Computed values

Sr2La2MgMnO8 (No. 12) was studied in r2SCAN+U, where its B/G ratio equals 1.67, its speed of longitudinal sound waves equals 6.55 km/s, its S-wave velocity VS equals 3.78 km/s, its Debye velocity equals 4.20 km/s, its Debye characteristic temperature equals 528 K and its κph,min equals 1.4 W m⁻¹ K⁻¹. NaCeTi2O6 (No. 155) was studied in r2SCAN+U, where its electron effective mass m* equals 0.97 mₑ. Within HSE, TbDyAg2O4 (P-3m1) (remark: 4f levels left out) is found to have a calculated smallest direct band-gap energy Eg,dir of 4.24 eV. Within r2SCAN+rVV10 shifted to the HSE06 gap, C4H4AgF4N2NbO (No. 64) is found to have an optical absorption edge at 1 μm⁻¹ (direct transitions only) of 3.92 eV, a calculated absorption threshold measured from the band-gap energy of 1.15 eV, an optical absorption edge at 10 μm⁻¹ (direct transitions only) of 4.73 eV, a direct optical absorption coefficient α at λ = 589 nm of 0.00 per μm and an ideal solar cell efficiency η (thickness L = 0.5 μm, direct absorption) of 2.7 %. Am3CmV4O16 (No. 21) was studied in r²SCAN, where its electron effective mass m* equals 31.00 mₑ. Within r2SCAN+rVV10 shifted to the HSE06 gap, Tl2PbBr4 (No. 55) is found to have a refractive index na at 589 nm of 2.33, a RI at 589 nm (along b) of 2.25 and a refractive index n in the crystallographic c direction at λ = 589 nm of 2.31. Within r2SCAN + SOC, InGaSe3 (No. 9) is found to have a r²SCAN energy gap with spin-orbit interaction of 1.27 eV. Within r²SCAN, La2ScPt4Sn3 (P-4m2) is found to have a volume-normalized absorption cross section of a small nanosphere in water (400–700 nm) of 18 μm²/μm³ and a volume-normalized absorption cross section of a small nanosphere in water (700–1350 nm) of 8.0 μm²/μm³. Within r2SCAN+rVV10 shifted to the HSE06 gap, CsSrSbCl6 (No. 149) is found to have a long-wavelength index of refraction of 1.76, a high-frequency dielectric constant of 3.10, a n(589 nm) of 1.82, a birefringence Δn at long wavelengths of 0.012, a birefringence Δn at 589 nm of 0.016 and an Abbe value of 19. Within r²SCAN, Mg2HfPd3 (No. 65) is found to have a reflectance at 450 nm of 51 %, a reflectance at 550 nm of 62 %, a reflectance at 633 nm of 66 % and a reflectance at 650 nm of 66 %. Experimentally, LiNbO3 (R3c) has a refractive index of 2.29 (in the basal plane, typical value). Within r2SCAN shifted to the HSE06 gap, lithium niobate (No. 12) is found to have a refractive index at 589 nm at 28° to the c axis of 1.96, a refractive index at 589 nm for light polarized at 16° to a of 2.11 and a RI at 589 nm (along b) of 2.12. Within HSE, Al10Si2O19 (No. 6) is found to have a calculated VBM–CBM gap of 5.54 eV. cubic strontium hafnate was studied in r²SCAN, where its density of states effective mass for electrons equals 1.3 mₑ, its electron effective density of states (Nc) at 300 K equals 3.9e+19 cm^-3, its CB1–CB2 separation equals 0.00 eV, its effective mass (holes) equals 2.0 mₑ, its valence-band density-of-states effective mass equals 5.9 mₑ and its valence band effective density of states Nv at 300 K equals 3.6e+20 cm^-3. K2Ag2SnS4 (No. 13) was studied in r2SCAN+rVV10, where its mean Bader charge on potassium atoms equals 0.83 e, its mean Bader charge on silver atoms equals 0.34 e, its mean Bader charge on tin atoms equals 1.56 e and its mean Bader charge on sulfur atoms equals -0.98 e. Within r2SCAN+U, Ni3OF5 (No. 1) is found to have a density of states effective mass for electrons of 19 mₑ, an electron effective density of states (Nc) at 300 K of 2.2e+21 cm^-3, a spacing of the two lowest conduction bands in the spin channel of the CBM of 0.07 eV, an effective mass (holes) of 7.9 mₑ, a valence-band density-of-states effective mass of 9.4 mₑ and a valence band effective density of states Nv at 300 K of 7.2e+20 cm^-3. Within r2SCAN shifted to the HSE06 gap, TbDyCu2O2Se2 (No. 99) is found to have a long-wavelength index of refraction of 2.59, a high-frequency dielectric constant of 6.69, a n(589 nm) of 2.77, a birefringence Δn at long wavelengths of 0.086, a birefringence Δn at 589 nm of 0.139 and an optical absorption edge at 1 μm⁻¹ (direct transitions only) of 2.46 eV.